LiRh2NbO6 in C2/m by DFT-r2SCAN => net spin moment 0.0 Bohr magnetons per atom
LiZnP in F-43m by r2SCANh => net spin moment 0.0 Bohr magnetons per atom